Computed values

RPBE on r²SCAN geometries gives Mn on Ta's site in Ta2AlC (space group P63/mmc) a Mn magnetic moment of 2.80 μ_B.
RPBE on r²SCAN geometries predicts that Mn diffusion by exchange with a vacancy in Mo3Al (space group Pm-3n) (on Mo's site, paired with a vacancy of Mo) has a transition-state manganese magnetic moment of 2.16 μ_B.